Formula, Symmetry, Case, Theory, Result
AsFe5Si, P4/mmm, (001) in-plane biaxial strain of -1%, HSE06 hybrid DFT, density of states within about 0.2 eV of the Fermi energy 0.315 states/eV per atom; spin polarisation of the electronic states near the Fermi level -19.97 %; maximum site-projected spin moment 2.730 Bohr magnetons
AlZn3, C2/m, "+2% equibiaxial strain in (010), other strain components zero", optB88-vdW, density of states within about 0.2 eV of the Fermi energy 0.302 states/eV per atom; ⟨vF⟩ 13.62 10⁵ m/s
MgPdPt4Sb, P4/mmm, -, HSE06 hybrid DFT, density of states within about 0.2 eV of the Fermi energy 0.294 states/eV per atom; modulus of rigidity (Hill average) 73.65 GPa; polycrystalline Young's modulus (Hill) 194.6 GPa; elastic stiffness c11 252.3 GPa; elastic stiffness c12 147.3 GPa; elastic stiffness c13 146.4 GPa
AuPd3, I4/mmm, -, r²SCAN+SOC, density of states within about 0.2 eV of the Fermi energy 1.452 states/eV per atom; ⟨vF⟩ 2.474 10⁵ m/s
CaCoCu2O4, P4/mmm, -, DFT (PBEsol), density of states within about 0.2 eV of the Fermi energy 0.713 states/eV per atom; spin polarisation of the electronic states near the Fermi level -80.70 %; modulus of rigidity (Hill average) 39.19 GPa; polycrystalline Young's modulus (Hill) 104.3 GPa; elastic stiffness c11 358.6 GPa; elastic stiffness c12 171.8 GPa
AlAsGa2P2, P-3m1, constrained to the In2AlP2As lattice, TM, density of states within about 0.2 eV of the Fermi energy 0.469 states/eV per atom
BaGa2MgZn, I-4m2, "uniaxial [110] strain of +2%, laterally clamped", r2SCAN meta-GGA, density of states within about 0.2 eV of the Fermi energy 0.420 states/eV per atom; strain energy Es 2.425 meV/atom; applied uniaxial stress (σ > 0 for tension) 1.581 GPa
AsPdTi, P-62m, -, HSE06 hybrid DFT, density of states within about 0.2 eV of the Fermi energy 0.105 states/eV per atom; spin polarisation of the electronic states near the Fermi level 2.92 %; maximum site-projected spin moment 0.935 Bohr magnetons
MoRh2Ru4Ta, P4/mmm, -, DFT (PBEsol), density of states within about 0.2 eV of the Fermi energy 0.868 states/eV per atom; modulus of rigidity (Hill average) 166.9 GPa; polycrystalline Young's modulus (Hill) 424.2 GPa; elastic stiffness c11 560.1 GPa; elastic stiffness c12 128.8 GPa; elastic stiffness c13 239.4 GPa
Cu4HfMg2Zr, P4/mmm, -, DFT (PBEsol), density of states within about 0.2 eV of the Fermi energy 0.445 states/eV per atom; modulus of rigidity (Hill average) 54.44 GPa; polycrystalline Young's modulus (Hill) 140.9 GPa; elastic stiffness c11 200.3 GPa; elastic stiffness c12 51.80 GPa; elastic stiffness c13 89.70 GPa
Hf2TiSe3Te3, P3m1, +4.5% uniaxial strain along [11-20], DFT-LDA, density of states within about 0.2 eV of the Fermi energy 0.286 states/eV per atom
CaCd3Zn, I4mm, -, AM05, density of states within about 0.2 eV of the Fermi energy 0.467 states/eV per atom